Calculated properties

BaSrLa4Zn2O10 (I422, #97) by PBEsol+D3(BJ) (remark: doubtful: it includes the strain energy of another functional's geometry) → enthalpy of mixing ΔH_mix from the I4/mcm end members BaLa2ZnO5 and SrLa2ZnO5 0.635 meV per atom